Computed values

crystal; case; method; remark; result
a free-standing (010) film of 6 cation layers cut from polar orthorhombic (Pca21) HfO2; polar axis c, with 3 H2O taken up on each face per 26 Å² cell; r²SCAN+rVV10; "not checked against measurements; some molecules are loosely bound and turn easily; sensitive to the arrangement of H"; "effective coordination number (ECN) in cation layer 1, counting from the face with higher E_vac 6.8; effective coordination number (ECN) in cation layer 2, counting from the face with higher E_vac 6.8; effective coordination number (ECN) in cation layer 3, counting from the face with higher E_vac 6.8; effective coordination number (ECN) in cation layer 4, counting from the face with higher E_vac 6.8; effective coordination number (ECN) in cation layer 5, counting from the face with higher E_vac 6.8; effective coordination number (ECN) in cation layer 6, counting from the face with higher E_vac 6.8"
a free-standing (211) film of 4 cation layers cut from antipolar orthorhombic (Pbca) ZrO2; indexed on a 10.1 × 5.3 × 5.1 Å cell, bare; r²SCAN+rVV10; not checked against measurements; "effective coordination number (ECN) in cation layer 1 from the surface, top and bottom averaged 5.7; effective coordination number (ECN) in cation layer 2 from the surface, top and bottom averaged 6.8"
isolated slab with 8 metal-atom layers built from bulk ferroelectric Pca21 Hf₀.₅Zr₀.₅O₂ in the (001) orientation; P ∥ c, alternating Hf/Zr planes, 1 × (OH⁻ on the P+ face, H⁺ on the P− face) adsorbed per 26 Å²; r²SCAN+rVV10; not checked against measurements; "ECN of cation layer 1 from the P+ surface 5.5; ECN of cation layer 2 from the P+ surface 6.8; ECN of cation layer 3 from the P+ surface 6.8; ECN of cation layer 4 from the P+ surface 6.8; ECN of cation layer 5 from the P+ surface 6.8; ECN of cation layer 6 from the P+ surface 6.8"